Calculated properties

| Formula | Space group | System | Theory | Remark | Result |
|---|---|---|---|---|---|
| Al$_5$GaAs$_2$Sb$_4$ | P3m1, No. 156 | gallium-site magnesium, site fraction 1/4 | MGGAC | doubtful: the moment doesn't fit the electron count, so bands are partly filled on this k-mesh | total magnetic moment per cell 0.692 Bohr magnetons; maximum atom-resolved spin moment 0.067 Bohr magnetons |
| powellite (MoCaO$_4$) | - | molybdenum-site lutetium, 12.5% Lu-doped | r2SCAN | - | total magnetic moment per cell 3 Bohr magnetons; maximum atom-resolved spin moment 0.603 Bohr magnetons |
| ZnTiSiO5 | Cc | Bi substituting for Si, 1 in 4 | LDA | - | total magnetic moment per cell 1 Bohr magnetons; maximum atom-resolved spin moment 0.166 Bohr magnetons |
| AlCuMg$_2$Se$_4$ | I$\bar{4}$2m, No. 121 | magnesium-site bismuth, site fraction 1/8 | PBEsol | - | total magnetic moment per cell 0.925 Bohr magnetons; maximum atom-resolved spin moment 0.211 Bohr magnetons |
| In$_2$Si$_2$O$_7$ | C2/m, No. 12 | indium-site palladium, site fraction 1/6 | LDA | - | total magnetic moment per cell 1 Bohr magnetons; maximum atom-resolved spin moment 0.588 Bohr magnetons |
| wurtzite-derived Mg$_2$PN$_3$ | - | phosphorus-site gold, 16.7% Au-doped | PBEsol | - | total magnetic moment per cell 1.99 Bohr magnetons; maximum atom-resolved spin moment 0.456 Bohr magnetons |
| wurtzite AlN | - | aluminum-site iridium, site fraction 1/24 | r2SCAN+D3(BJ)-ATM | doubtful: the cell isn't fully relaxed | total magnetic moment per cell 2 Bohr magnetons; maximum atom-resolved spin moment 0.918 Bohr magnetons |
| In7Te10 | R32 | Mo substituting for In (site 1 of 3), 1 in 14 | r2SCAN+rVV10 | doubtful: a missing or small moment may come from starting with too little spin, or none | total magnetic moment per cell 1 Bohr magnetons; maximum atom-resolved spin moment 0.947 Bohr magnetons |
| BiNa$_2$SbO$_4$ | C2, No. 5 | oxygen-site nitrogen (3-fold site), site fraction 1/16 | WC | - | total magnetic moment per cell 1 Bohr magnetons; maximum atom-resolved spin moment 0.301 Bohr magnetons |
| FeGa3 | P42/mnm | Au substituting for Ga (2-fold site), 4.17% Au | PBEsol | doubtful: the moment doesn't fit the electron count, so bands are partly filled on this k-mesh | total magnetic moment per cell 1.604 Bohr magnetons; maximum atom-resolved spin moment 0.545 Bohr magnetons |
| CaGeO$_3$ wollastonite | P$\bar{1}$, No. 2 | germanium-site platinum (site 2 of 3), site fraction 1/6 | PBEsol | - | total magnetic moment per cell 2 Bohr magnetons; maximum atom-resolved spin moment 0.657 Bohr magnetons |
| Ga6AlAs5Sb2 | I-4m2 | neutral As vacancy (site 3 of 3), 28-atom cell | optB88-vdW | doubtful | total magnetic moment per cell 0.292 Bohr magnetons; maximum atom-resolved spin moment 0.049 Bohr magnetons |
| Rb$_3$OI | P6$_3$/mmc, No. 194 | neutral iodine vacancy, 30-atom simulation cell | WC | doubtful: the moment doesn't fit the electron count, so bands are partly filled on this k-mesh | total magnetic moment per cell 0.750 Bohr magnetons; maximum atom-resolved spin moment 0.003 Bohr magnetons |
| ZrV2Te6 | - | Bi substituting for Te (next to 2 V and 1 Zr) in a sheet, 1 in 18 | HSE06 | doubtful | total magnetic moment per cell 10.27 Bohr magnetons |
| NiPt$_9$Mg$_2$ | P4/mmm, No. 123 | magnesium-site zinc, site fraction 1/8 | r2SCAN | doubtful | total magnetic moment per cell 5.062 Bohr magnetons |
| LiRbSiF$_6$ | P312, No. 149 | neutral fluorine self-interstitial, 27-atom simulation cell | v2-sregTM | - | total magnetic moment per cell 1 Bohr magnetons; maximum atom-resolved spin moment 0.698 Bohr magnetons |
| chalcopyrite ZnSiP$_2$ | I$\bar{4}$2d, No. 122 | silicon-site rhodium, 12.5% Rh-doped | mBJ | - | total magnetic moment per cell 1 Bohr magnetons; maximum atom-resolved spin moment 0.366 Bohr magnetons |
| anatase TiO$_2$ | I4$_1$/amd, No. 141 | neutral titanium vacancy, 30-atom simulation cell | WC | - | total magnetic moment per cell 4 Bohr magnetons; maximum atom-resolved spin moment 0.806 Bohr magnetons |
| VZr$_2$Hf$_3$N$_6$ | P4mm, No. 99 | neutral nitrogen vacancy (site 4 of 6), 48-atom simulation cell | r2SCAN | not the ground state; doubtful | total magnetic moment per cell 8.572 Bohr magnetons |
| RbLi2YCl6 | R-3 | neutral Li interstitial, 40-atom cell | vdW-DF-cx | doubtful: the moment doesn't fit the electron count, so bands are partly filled on this k-mesh | total magnetic moment per cell 0.895 Bohr magnetons; maximum atom-resolved spin moment 0.173 Bohr magnetons |
| AlGaSe$_3$ | - | neutral gallium vacancy in a sheet, 30-atom simulation cell | PBEsol | doubtful | total magnetic moment per cell 0.333 Bohr magnetons; maximum atom-resolved spin moment 0.056 Bohr magnetons |
| KLuO2 | R-3m | neutral Lu vacancy, 28-atom cell | TM | - | total magnetic moment per cell 3.001 Bohr magnetons; maximum atom-resolved spin moment 0.269 Bohr magnetons |
| NiSr$_4$O$_6$ | R$\bar{3}$c, No. 167 | oxygen-site selenium, 8.33% Se-doped | LDA+U | doubtful: the moment doesn't fit the electron count, so bands are partly filled on this k-mesh | total magnetic moment per cell 0.667 Bohr magnetons; maximum atom-resolved spin moment 0.556 Bohr magnetons |
| AlFeCo$_2$ | Fm$\bar{3}$m, No. 225 | iron-site antimony, site fraction 1/8 | optB88-vdW | - | total magnetic moment per cell 36.76 Bohr magnetons; maximum atom-resolved spin moment 2.740 Bohr magnetons |
| Li7TaO6 | R3 | Ge substituting for Li (site 1 of 3), 1 in 14 | DD-RSH-CAM | - | total magnetic moment per cell 1 Bohr magnetons; maximum atom-resolved spin moment 0.713 Bohr magnetons |
| Nb$_2$Ba$_2$O$_7$ | P2$_1$, No. 4 | barium-site scandium (12-fold site), site fraction 1/8 | r2SCAN | doubtful | total magnetic moment per cell 0.333 Bohr magnetons; maximum atom-resolved spin moment 0.052 Bohr magnetons |
| HfTi3Ni4Si4 | P-43m | neutral Ni-on-Ti antisite, 24-atom cell | r2SCAN | doubtful: the moment doesn't fit the electron count, so bands are partly filled on this k-mesh | total magnetic moment per cell 3.641 Bohr magnetons; maximum atom-resolved spin moment 1.159 Bohr magnetons |
| CuF$_3$ | P6$_3$22, No. 182 | copper-site zinc, site fraction 1/6 | PBEsol | - | total magnetic moment per cell 1 Bohr magnetons; maximum atom-resolved spin moment 0.773 Bohr magnetons |
| BeZnTe2 | P-4m2 | neutral Zn vacancy, 32-atom cell | r2SCAN+D3(BJ) | doubtful: the moment doesn't fit the electron count, so bands are partly filled on this k-mesh | total magnetic moment per cell 0.889 Bohr magnetons; maximum atom-resolved spin moment 0.087 Bohr magnetons |
| KH3Cu2S2O10 | C2/m | Li substituting for Cu, 1 in 4 | PBEsol | - | total magnetic moment per cell 2 Bohr magnetons; maximum atom-resolved spin moment 0.483 Bohr magnetons |
| HgScCsF$_6$ | P312, No. 149 | neutral cesium self-interstitial, 27-atom simulation cell | r2SCAN | doubtful | total magnetic moment per cell 1 Bohr magnetons; maximum atom-resolved spin moment 0.214 Bohr magnetons |
| VY$_2$O$_5$ | C2/c, No. 15 | vanadium-site phosphorus, site fraction 1/4 | TASK | - | total magnetic moment per cell 4 Bohr magnetons; maximum atom-resolved spin moment 1.513 Bohr magnetons |